Formula  Space group  Theory  Remark  ΔHf [eV per atom]  measured
tetragonal zirconia  -  RPBE  doubtful: it includes the strain energy of another functional's geometry  -3.2  ZrO2 (phase not stated): formation enthalpy = -1097.5 kJ/mol (298 K)
Bi2Te3-type In2Te3  R-3m  PBE+D3(BJ)  -  -0.2  In2Te3 (β, F-43m): formation enthalpy = -199 kJ/mol
Ir2NiCu3  P-3m1  PBE  -  0.0  -
MgIrP2  R3m  PBE  -  -0.2  -
CuIn4  C2/m  PET-OMat-S (machine-learned potential)  -  0.1  -
ordered Sn0.25Ge0.75  P3m1  PBE  doubtful: it includes the strain energy of another functional's geometry  0.1  -
ordered Hf0.5Zr0.5NbS4  C2/m  r2SCAN  -  -1.5  -
cubic hafnium oxide  Fm-3m  PBE  doubtful: it includes the strain energy of another functional's geometry  -3.4  HfO2 (monoclinic, P21/c): formation enthalpy = -1144 kJ/mol
MgCd4ZnTe6  Cm  PBE+D3  doubtful: it includes the strain energy of another functional's geometry  -0.5  -
Sn3CdSe4  C2/m  rev-vdW-DF2  -  -0.4  -
Ru2PtNiGe4  Pm  PBE  -  -0.3  -
HfWSi4  Amm2  PBE  -  -0.2  -
AlTa  P3m1  PBE  doubtful: it includes the strain energy of another functional's geometry  0.0  AlTa (phase not stated): formation enthalpy = -19.2 kcal/mol, or -0.416 eV/atom (298 K)
Zr2SnMoS8  P2/m  rVV10  -  -1.1  -
AgCuCr2Se4  Cm  r2SCAN  doubtful: it includes the strain energy of another functional's geometry  -0.5  -
ordered Ta0.5Nb0.5S2  P-3m1  PBE+D3(BJ)  -  -1.1  -